Simulation summary

When a Ga interstitial in vanadium aluminum carbide [P63/mmc] is calculated with r2SCAN, the Ga site moment, m(Ga) is 0 μB, the defect relaxation volume is 14.9 Å^3, the closest Ga-Al contact is 2.23 Å and the closest Ga-V contact is 2.68 Å.